Computed values

At the r2SCAN meta-GGA level, AlW3Hf2 in P-43m, no. 215 shows a magnetic moment of 0.0 μ_B/atom.